When cubic ordered CaSi₀.₅Ge₀.₅O₃ [#225] is calculated with MACE-MPA-0 (machine-learned potential) (remark: doubtful: the cell and its end members may not have kept one structure), the energy of mixing from CaSiO3 and CaGeO3 in the Pm-3m structure is 3.832 meV/atom.